Computed values

Sr2Ca2Zn2BiAs3 (space group Cm); PBEsol+D3(BJ) (remark: doubtful: it includes the strain energy of another functional's geometry); energy of mixing from SrCaZnAs2 and SrCaZnBi2 in the Cmc21 structure 11.11 meV/atom
PdGaAl intermetallic (space group F-43m); r²SCAN; lowest optical phonon at the zone centre (negative if imaginary) 177.3 cm⁻¹; electrons' mean free path at 300 K 9.823 nm
Cd2SSe (space group P-4m2), +4.5% biaxial strain in the (110) plane; PBEsol; energy relative to the unstrained cell 13.69 meV/atom; mean in-plane stress, positive in tension 1.805 GPa
WMoIrPt intermetallic (space group Pmmm); optPBE-vdW; formation energy -0.27 eV/atom
sodium lithium beryllium phosphide NaLiBe2P2 (space group P-3m1); PET-OMat-S (machine-learned potential); formation energy -0.52 eV/atom
ordered TaIn0.5Al0.5 (space group I-4m2); r²SCAN; resistivity times mean free path, ρλ (in the basal plane) 19.23 10⁻¹⁶ Ω m²; resistivity times mean free path, ρλ (along c) 7.810 10⁻¹⁶ Ω m²
C16 Zr2Ni (space group I4/mcm); r²SCAN (remark: without LO-TO splitting); highest zone-center phonon frequency 208 cm-1
magnesium mercury selenide MgHg2Se3 (space group Cmc2_1); PET-OMAD-S (machine-learned potential); formation energy -0.53 eV/atom
AgAu2Al intermetallic (space group Cm), at the lattice parameters of MgAu2Al; r²SCAN; mean distance to the nearest neighbour 2.723 Å; mean distance from the Ag site to its 13 nearest neighbours 2.970 Å
HgZrPd intermetallic (space group P4/nmm); r²SCAN (remark: without LO-TO splitting); highest zone-center phonon frequency 221 cm-1
cesium rubidium gold phosphide CsRb2Au3P2 (space group R-3m); r²SCAN; static dielectric constant 11.4
NbSi4C5 (space group I-4m2); PBEsol; elastic constant C33 359.1 GPa; elastic constant C44 109.0 GPa; Poisson's ratio (Hill average) 0.282; longitudinal speed of sound in a polycrystal 9.472 km/s; transverse speed of sound in a polycrystal 5.219 km/s; elastic Debye temperature 776.8 K